Calculated properties

formula & case & method & remark & result \\
\hline
densified non-crystalline SiO2 & one NO molecule & rev-vdW-DF2 on r2SCAN+rVV10 geometries & not checked against measurements; the glass is a bond-switching model; the search can miss sites where the gas takes an electron or reacts & solution energy E_sol at the lowest-energy site (gas-phase reference, negative = bound, median over 5 simulation cells) -0.09 eV \\
FSG (SiOF) with 7 at.% F (modeled as Si36F8O68) & one He atom & r2SCAN+rVV10 & not checked against measurements; the glass is a bond-switching model & solution energy E_sol at the lowest-energy site (gas-phase reference, negative = bound, median over 5 simulation cells) -0.04 eV; ZPE-corrected solution energy at the most stable site (relative to the free gas, negative if bound, median of 5 cells) -0.03 eV \\
Si40O40N18C10H14 model of amorphous SiOCN with 11 at.% hydrogen & one triplet O2 molecule & rev-vdW-DF2 on r2SCAN+rVV10 geometries & not checked against measurements; the glass is a bond-switching model; the search can miss sites where the gas takes an electron or reacts & solution energy E_sol at the lowest-energy site (gas-phase reference, negative = bound, median over 5 simulation cells) -0.28 eV \\
amorphous organosilica (SiCOH) with a quarter of its siloxane linkages replaced by Si-CH2-Si (represented by Si32C16O48H32) & one CH4 molecule & r2SCAN on r2SCAN+rVV10 geometries & not checked against measurements; the glass is a bond-switching model & solution energy E_sol at the lowest-energy site (gas-phase reference, negative = bound, median over 5 simulation cells) -0.11 eV \\
a-SiOC (9 at.% C, H-free, Si42C10O64 supercell) & one NH3 molecule & r2SCAN+rVV10 & not checked against measurements; the glass is a bond-switching model; for the intact gas, which may also react with the glass & solution energy E_sol at the lowest-energy site (gas-phase reference, negative = bound, median over 5 simulation cells) -1.10 eV; ZPE-corrected solution energy at the most stable site (relative to the free gas, negative if bound, median of 5 cells) -0.94 eV \\
Si28B24N54C8H10 model of amorphous SiBCN with 8 at.% hydrogen & one N2 molecule & rev-vdW-DF2 on r2SCAN+rVV10 geometries & not checked against measurements; the glass is a bond-switching model; for the intact gas, which may also react with the glass; in some cells counted from a lower form of the glass & solution energy E_sol at the lowest-energy site (gas-phase reference, negative = bound, median over 5 simulation cells) -0.30 eV \\
amorphous sp²-bonded BN & one N2 molecule & PBE0-D3(BJ) on r2SCAN+rVV10 geometries & not checked against measurements; the glass is a bond-switching model; for the intact gas, which may also react with the glass & solution energy E_sol at the lowest-energy site (gas-phase reference, negative = bound, median over 5 simulation cells) -0.24 eV \\
organosilicate glass (SiCOH) with CH3/Si = 2/3 (Si27C18O45H54 model) & one CH4 molecule & r2SCAN on r2SCAN+rVV10 geometries & not checked against measurements; the glass is a bond-switching model & solution energy E_sol at the lowest-energy site (gas-phase reference, negative = bound, median over 5 simulation cells) -0.02 eV \\